| compound | space group | case | theory | remark | result |
|---|---|---|---|---|---|
| orthorhombic Hf₀.₅Zr₀.₅O₂ capacitor with TiN(111) electrodes and an excess of 5.6 oxygen atoms per nm² | - | Ti atom (bonded to 4 N at 2.05 to 2.13 Å and 2 O at 2.14 to 2.21 Å; bonded to the added N; in the electrode's outer plane that the polarization points towards) at interstitial N (1.5 Å outside the electrode's outer plane that the polarization points towards) in a stack | r²SCAN ΔSCF | atoms' shifts narrowly missed their lab check; one small model of the interface; the oxide has a head-to-head domain wall; includes a wider rearrangement of the stack | Ti 2p3/2 BE (vs. EF, calibrated to one measured line) 454.87 eV; Ti 2p core-level shift relative to the mean binding energy inside the defect-free electrode -0.28 eV |
| N on O's site near the interface of Al2O3 on GaN(0001) | - | 1.8 Å into the amorphous Al2O3 from interface 2, the N face, (000-1), of GaN against Al2O3, at a site bonded to 3 Al | HSE06 | one site in one model; the defect moves or rebonds away from this site; this method missed its lab check | U_eff = E(q+1) + E(q−1) − 2E(q) at q = 0 0.59 eV |
| gas-phase protolysis Sc(Me-amd)Cp2 + HI → Sc(Me-amd)CpI + CpH | - | Me-amd: N,N'-dimethylacetamidinate | ωB97M-V//ωB97X-D3(BJ) | this method missed its lab check on activation energies | Δ‡H at 298 K (singlet PES, referenced to separated reactants) 42.6 kJ/mol |
| m-ZrO₂ | - | Si-La pair (Si_Zr–La_Zr), charge 0, spin 1/2, about C1 symmetry, nucleus: Zr with 7 O at 2.06 to 2.28 Å, 2.19 Å from the atom with the most spin | r²SCAN on HSE06 geometries | a lower, rearranged state exists | quadrupole interaction constant eQV_zz/h for zirconium-91 11.7 MHz; net spin within the atom's Voronoi cell -0.003 electrons |
| Al7BN8 | Cm | Fe on B's site, an ordered alloy | HSE06 | - | distance between Fe and its nearest neighbor N in the -3 charge state 2.06 Å; off-centre displacement of the Fe atom at charge -3 0.09 Å |
| hydroxylated bixbyite Y₂O₃(111), OH_br density = 3.1 nm⁻² (br = bridging) | - | reaction O-H* + Ti(NMe2)4 → O-Ti(NMe2)3* + HNMe2 (first ligand exchange), surface supercell of 1.94 nm² | HSE06-D3(BJ)//r²SCAN+rVV10 | not checked against measurements | ΔE_rxn from the separated reactants to the separated products -2.10 eV; reaction energy to the adsorbed product state, referenced to the separated reactants, before desorption -2.78 eV; E_des of the gaseous product 0.68 eV |
| amorphous mixed oxide of indium, gallium and zinc in the atomic proportions 10:1:1 | - | O atom (bonded to 3 In at 2.05 to 2.19 Å), undefected host, quenched structure no. 6 | r2SCAN | such values missed their lab check; a learned potential made the glass | ¹⁷O C_Q 3.41 MHz; asymmetry parameter of the nuclear quadrupole interaction 0.60 |
| single-layer CuInP₂Se₆ with the CuInP₂S₆ structure | - | under -2% biaxial strain, relaxed from a polar initial structure, polarization up | HSE06 on r²SCAN+rVV10 geometries | not checked against measurements | calculated VBM–CBM gap 2.1 eV |